DFT results

Task: estimate the B3LYP-D4/C-PCM result for the second transition state in the aqueous cleavage of the Si-H bond of SiH(SiH3)2-H (a cluster model of silicon) by HF (4 further explicit waters, etchant at 1 mol/L, associative path; at this point: Si-H breaks and 2 H transfers).
Answer: Si–H(leaving group) distance 1.766 Å and magnitude of the imaginary wavenumber 865 1/cm

Q: What does ωB97X-D3(BJ) give for the gas-phase ligand exchange SiH2I2 + SiCl4 → SiHClI2 + SiHCl3?
A: The Si–H interatomic distance for the bond that reacts in the first reactant is 1.48 Å, the Mayer bond order in reactant 1 of the Si–H bond involved in the reaction is 0.94, the Hirshfeld stockholder charge of the first reactant's silicon atom is 0.24 e, the r(Si-Cl) for the reacting bond of reactant 2 is 2.02 Å, the Si–Cl Mayer bond order in the second reactant (reacting bond) is 1.25 and the Hirshfeld charge of the silicon atom in the second reactant is 0.34 e.

Task: estimate the ωB97X-D3(BJ) result for the SiHI2OCH3 + CH3OH → SiI2(OCH3)2 + H2 protolysis transition state in the gas phase (S = 0 pathway).
Answer: interatomic distance R(Si-H) of the cleaving bond 1.70 Å, Mayer bond order of the breaking Si–H bond 0.54, interatomic distance R(H-O) of the cleaving bond 1.16 Å, Mayer bond order of the breaking H–O bond 0.45, incipient Si–O bond distance 1.77 Å and Mayer's bond order for the nascent silicon-oxygen bond 0.83

Q: What does ωB97X-D3(BJ) give for the reactant complex (RC) of the oxidative addition NiCl2(g) + SiH2Cl2(g) → NiH(SiHCl2)Cl2(g) (S = 1)?
A: The r_Si–H (bond cleaved in the reaction) is 1.47 Å, the Mayer bond order of the Si–H bond broken in the reaction is 0.95, the Ni–Si distance (bond formed in the reaction) is 3.52 Å, the Mayer bond order (MBO) of the Ni–Si bond created during the reaction is 0.00, the Ni–H distance (bond formed in the reaction) is 3.75 Å and the Mayer bond order (MBO) of the Ni–H bond created during the reaction is 0.00.

Q: What does B3LYP-D4/C-PCM give for the third transition state in the aqueous cleavage of the Si-H bond of SiH(SiH3)F-H (a cluster model of silicon) by OH⁻ (3 further explicit waters, etchant at 1 mol/L, associative path; at this point: H transfer)?
A: The Si–H(leaving group) distance is 3.331 Å and the magnitude of the imaginary wavenumber is 636 1/cm.

Task: estimate the ωB97X-D3(BJ) result for the product complex of the gas-phase reaction MoH2Cp2 + Si(OH)3(Si(OH)3) → MoH(Si(OH)3)Cp2 + SiH(OH)3 (singlet; second reactant: a molecular model of an oxygen vacancy, which is an Si-Si bond; surface modeled: silica).
Answer: Si–H distance (bond formed in the reaction) 1.47 Å and Mayer bond order (MBO) of the Si–H bond created during the reaction 0.96

Task: estimate the B3LYP-D4/C-PCM result for the third transition state in the aqueous oxidation of the Si-H bond of SiF3-H by H2O2 with F⁻ (3 further explicit waters, etchant at 1 mol/L, its parts already together, multistep oxidation; at this point: Si-O breaks).
Answer: Si–H(leaving group) distance 1.476 Å and magnitude of the imaginary wavenumber 74 1/cm

Q: What does B3LYP-D4/C-PCM give for the second transition state in the aqueous cleavage of the Si-H bond of Si(SiH3)F2-H (a cluster model of silicon) by HF2⁻ with NH4⁺ (3 further explicit waters, etchant at 1 mol/L, its parts already together, associative path; at this point: Si-F forms and H transfer)?
A: The Si–H(leaving group) distance is 1.483 Å, the magnitude of the imaginary wavenumber is 154 1/cm, the Si···F distance for the bond being formed is 2.216 Å and the angle of the bond being formed to the leaving-group bond is 80 deg.

Task: estimate the B3LYP-D4/C-PCM result for the third intermediate in the aqueous oxidation of the Si-H bond of SiH(NH2)2-H (a cluster model of hydrogen-rich nitride or polysilazane) by HO2⁻ (3 further explicit waters, etchant at 1 mol/L, multistep oxidation; at this point: adduct).
Answer: Si–H(leaving group) distance 1.537 Å

Q: What does B3LYP-D4/C-PCM give for the intermediate in the aqueous cleavage of the Si-H bond of Si(OSiH3)(SiH3)2-H (a cluster model of silicon's native oxide) by HF2⁻ with NH4⁺ (3 further explicit waters, etchant at 1 mol/L, its parts already together, associative path; at this point: adduct)?
A: The Si–H(leaving group) distance is 1.482 Å, the interatomic distance between Si and F in the new bond is 1.892 Å and the new bond–leaving group bond angle is 86 deg.

Q: What does B3LYP-D4/C-PCM give for the second intermediate in the aqueous cleavage of the Si-H bond of Si(OH)-H on an edge of a ten-atom cage cut from silicon and capped with H, as on a (100) face (a cluster model of silicon) by water (helped by NH3) (3 further explicit waters, etchant at 1 mol/L, associative path; at this point: with the bond broken and a new group on the center)?
A: The Si–H(leaving group) distance is 3.460 Å.

Task: estimate the B3LYP-D4/C-PCM result for the second transition state in the aqueous oxidation of the Si-H bond of SiH(GeH3)(OH)-H (a cluster model of SiGe) by peracetic acid (3 further explicit waters, etchant at 1 mol/L, multistep oxidation; at this point: 2 H transfers).
Answer: Si–H(leaving group) distance 1.489 Å and magnitude of the imaginary wavenumber 351 1/cm

Q: What does B3LYP-D4/C-PCM give for the second intermediate in the aqueous cleavage of the Si-H bond of Si(OH)3-H by acid hydrolysis with H3O⁺ (3 further explicit waters, etchant at 1 mol/L, associative path; at this point: adduct)?
A: The Si–H(leaving group) distance is 1.470 Å.

Task: estimate the B3LYP-D4/C-PCM result for the second transition state in the aqueous cleavage of the Si-H bond of Si(SiH3)2(OH)-H (a cluster model of silicon) by F⁻ with NH4⁺ (3 further explicit waters, etchant at 1 mol/L, its parts already together, associative path; at this point: Si-H breaks and H transfer).
Answer: Si–H(leaving group) distance 1.953 Å and magnitude of the imaginary wavenumber 916 1/cm

Task: estimate the ωB97X-D3(BJ) result for the gas-phase insertion SiH(N(CH3)2)3 + SiF2 → CH3N(CH3)Si(N(CH3)2)(SiHF2)N(CH3)CH3.
Answer: silicon–hydrogen distance across the broken bond in the product 3.30 Å, Mayer bond order of the broken Si-H bond in the product 0.00, Si-Si distance (new bond in the product) 2.34 Å, Si-Si Mayer bond order (new bond in the product) 0.92, length of the newly formed Si–H bond in the product 1.49 Å and Mayer's bond order for the new silicon-hydrogen bond in the reaction product 0.93

Q: What does B3LYP-D4/C-PCM give for the second intermediate in the aqueous cleavage of the Si-H bond of Si(SiH3)2(OH)-H (a cluster model of silicon) by water (helped by NH3) (3 further explicit waters, etchant at 1 mol/L, associative path; at this point: with the bond broken and a new group on the center)?
A: The Si–H(leaving group) distance is 4.443 Å.